Simulation summary

Crystal; Space group; Theory; Remark; YRe2SiC–YRe2GeC mixing energy (Cmcm endmembers as reference) [meV per atom]
Re4Y2SiGeC2; Amm2; PET-MAD-S 1.6 (machine-learned potential); doubtful: the cell and its end members may not have kept one structure; -5.812